Calculated properties

Task: estimate the r2SCAN meta-GGA result for the (0001) surface of trigonal Y₂InBi₃ [#164].
Answer: vacuum work function 4.54 eV

Q: What does r2SCAN meta-GGA give for the (10-10) surface of W2OsN [P63/mmc]?
A: The vacuum work function is 5.14 eV.

Task: estimate the r2SCAN meta-GGA result for the (101) surface of TiV2B4 [Immm].
Answer: vacuum work function 4.41 eV

Q: What does DFT (PBEsol) give for the (101̄2) surface of hexagonal Ti₂NbC₂N [#194]?
A: The vacuum work function is 3.37 eV.

Task: estimate the r2SCAN meta-GGA result for the (101̄1) surface of hexagonal K₆O [#176].
Answer: vacuum work function 2.17 eV

Q: What does r²SCAN+rVV10 give for the (011̄1) surface of trigonal Sn₃AsTe₂ [#164]?
A: The vacuum work function is 4.64 eV.

Task: estimate the r2SCAN meta-GGA result for the (110) surface of tetragonal MgAl₃ [#123].
Answer: vacuum work function 3.96 eV

Q: What does r2SCAN meta-GGA give for the (110) surface of tetragonal Ca₆AgIn₂ [#136]?
A: The vacuum work function is 3.12 eV.